DFT results

Crystal  Symmetry  Method  Result
LaIrPdSn2  No. 129  DFT (r2SCAN)  states at the Fermi level per eV per atom of its element (La 5d) 0.77; states at the Fermi level per eV per atom of its element (La 4f) 0.088; states at the Fermi level per eV per atom of its element (Ir 5d) 0.49; states at the Fermi level per eV per atom of its element (Pd 4d) 0.28; states at the Fermi level per eV per atom of its element (Sn 5s) 0.045; states at the Fermi level per eV per atom of its element (Sn 5p) 0.45
Rb5ThO5  No. 12  DFT (r2SCAN)  states at the Fermi level per eV per atom of its element (Th 6d) 0.024; states at the Fermi level per eV per atom of its element (Th 5f) 0.41; states at the Fermi level per eV per atom of its element (O 2p) 1.38
Ba2ZnIn7  No. 115  DFT (r2SCAN)  states at the Fermi level per eV per atom of its element (Ba 5d) 0.29; states at the Fermi level per eV per atom of its element (Zn 3d) 0.007; states at the Fermi level per eV per atom of its element (In 5s) 0.044; states at the Fermi level per eV per atom of its element (In 5p) 0.28
Y5RhAu2  No. 55  DFT (r2SCAN)  states at the Fermi level per eV per atom of its element (Y 4d) 0.92; states at the Fermi level per eV per atom of its element (Rh 4d) 0.11; states at the Fermi level per eV per atom of its element (Au 5d) 0.068
Pd8SiTe2  No. 12  DFT (r2SCAN)  states at the Fermi level per eV per atom of its element (Pd 4d) 0.25; states at the Fermi level per eV per atom of its element (Si 3p) 0.26; states at the Fermi level per eV per atom of its element (Te 5s) 0.049; states at the Fermi level per eV per atom of its element (Te 5p) 0.46
HfIr2  No. 141  DFT (r2SCAN)  states at the Fermi level per eV per atom of its element (Hf 5d) 0.33; states at the Fermi level per eV per atom of its element (Ir 5d) 0.50
La2IrAuC  No. 123  DFT (r2SCAN)  states at the Fermi level per eV per atom of its element (La 5d) 0.51; states at the Fermi level per eV per atom of its element (La 4f) 0.072; states at the Fermi level per eV per atom of its element (Ir 5d) 0.27; states at the Fermi level per eV per atom of its element (Au 5d) 0.059; states at the Fermi level per eV per atom of its element (C 2p) 0.095
ordered Ta1.5Nb0.5Mn  No. 123  DFT (r2SCAN)  states at the Fermi level per eV per atom of its element (Ta 5d) 0.31; states at the Fermi level per eV per atom of its element (Nb 4d) 0.71; states at the Fermi level per eV per atom of its element (Mn 3d) 0.31
ScRhGe  No. 62  DFT (r2SCAN)  states at the Fermi level per eV per atom of its element (Sc 3d) 0.45; states at the Fermi level per eV per atom of its element (Rh 4d) 0.28; states at the Fermi level per eV per atom of its element (Ge 4s) 0.016; states at the Fermi level per eV per atom of its element (Ge 4p) 0.22
Ta4AuC3  No. 194  DFT (r2SCAN)  states at the Fermi level per eV per atom of its element (Ta 5d) 0.61; states at the Fermi level per eV per atom of its element (Au 5d) 0.23; states at the Fermi level per eV per atom of its element (C 2p) 0.10
Cu3Zn4Ga  Pmma  DFT (r2SCAN)  states at the Fermi level per eV per atom of its element (Cu 3d) 0.069; states at the Fermi level per eV per atom of its element (Zn 3d) 0.007; states at the Fermi level per eV per atom of its element (Ga 4s) 0.050; states at the Fermi level per eV per atom of its element (Ga 4p) 0.33
Hg3Tl4S2  No. 12  r²SCAN+rVV10  states at the Fermi level per eV per atom of its element (Hg 5d) 0.002; states at the Fermi level per eV per atom of its element (Tl 6s) 0.031; states at the Fermi level per eV per atom of its element (Tl 6p) 0.12; states at the Fermi level per eV per atom of its element (S 3p) 0.089
MnZn6Al  P4/mmm  DFT (r2SCAN)  states at the Fermi level per eV per atom of its element (Mn 3d) 0.50; states at the Fermi level per eV per atom of its element (Zn 3d) 0.010; states at the Fermi level per eV per atom of its element (Al 3p) 0.20
rock-salt YSb  No. 225  r²SCAN+rVV10  states at the Fermi level per eV per atom of its element (Y 4d) 0.13; states at the Fermi level per eV per atom of its element (Sb 5s) 0.00; states at the Fermi level per eV per atom of its element (Sb 5p) 0.084
LaAu2InGa  P4/nmm  DFT (r2SCAN)  states at the Fermi level per eV per atom of its element (La 5d) 1.08; states at the Fermi level per eV per atom of its element (La 4f) 0.12; states at the Fermi level per eV per atom of its element (Au 5d) 0.12; states at the Fermi level per eV per atom of its element (In 5s) 0.045; states at the Fermi level per eV per atom of its element (In 5p) 0.67; states at the Fermi level per eV per atom of its element (Ga 4s) 0.064
PdNb3S6  R-3  DFT (r2SCAN)  states at the Fermi level per eV per atom of its element (Pd 4d) 0.76; states at the Fermi level per eV per atom of its element (Nb 4d) 1.45; states at the Fermi level per eV per atom of its element (S 3p) 0.29
TmPd2Si  No. 62  DFT (r2SCAN)  states at the Fermi level per eV per atom of its element (Tm 5d) 0.40; states at the Fermi level per eV per atom of its element (Pd 4d) 0.14; states at the Fermi level per eV per atom of its element (Si 3p) 0.31
La4Fe2Sn5  No. 2  DFT (r2SCAN)  states at the Fermi level per eV per atom of its element (La 5d) 0.45; states at the Fermi level per eV per atom of its element (La 4f) 0.056; states at the Fermi level per eV per atom of its element (Fe 3d) 0.74; states at the Fermi level per eV per atom of its element (Sn 5s) 0.013; states at the Fermi level per eV per atom of its element (Sn 5p) 0.16
La6SbP2Se3  No. 12  r²SCAN+rVV10  states at the Fermi level per eV per atom of its element (La 5d) 0.58; states at the Fermi level per eV per atom of its element (La 4f) 0.095; states at the Fermi level per eV per atom of its element (Sb 5s) 0.002; states at the Fermi level per eV per atom of its element (Sb 5p) 0.10; states at the Fermi level per eV per atom of its element (P 3p) 0.050; states at the Fermi level per eV per atom of its element (Se 4p) 0.058
Sc2PdAg  No. 123  DFT (r2SCAN)  states at the Fermi level per eV per atom of its element (Sc 3d) 0.85; states at the Fermi level per eV per atom of its element (Pd 4d) 0.20; states at the Fermi level per eV per atom of its element (Ag 4d) 0.077
BaCa2Pt  Cmcm  DFT (r2SCAN)  states at the Fermi level per eV per atom of its element (Ba 5d) 0.76; states at the Fermi level per eV per atom of its element (Ca 3d) 0.30; states at the Fermi level per eV per atom of its element (Pt 5d) 0.068
YRh4CuSn2  No. 166  DFT (r2SCAN)  states at the Fermi level per eV per atom of its element (Y 4d) 0.23; states at the Fermi level per eV per atom of its element (Rh 4d) 0.39; states at the Fermi level per eV per atom of its element (Cu 3d) 0.14; states at the Fermi level per eV per atom of its element (Sn 5s) 0.024; states at the Fermi level per eV per atom of its element (Sn 5p) 0.28
La2Ge3  No. 2  DFT (r2SCAN)  states at the Fermi level per eV per atom of its element (La 5d) 0.59; states at the Fermi level per eV per atom of its element (La 4f) 0.073; states at the Fermi level per eV per atom of its element (Ge 4s) 0.022; states at the Fermi level per eV per atom of its element (Ge 4p) 0.23
Cr2MnAl  No. 71  DFT (r2SCAN)  states at the Fermi level per eV per atom of its element (Cr 3d) 0.69; states at the Fermi level per eV per atom of its element (Mn 3d) 0.63; states at the Fermi level per eV per atom of its element (Al 3p) 0.40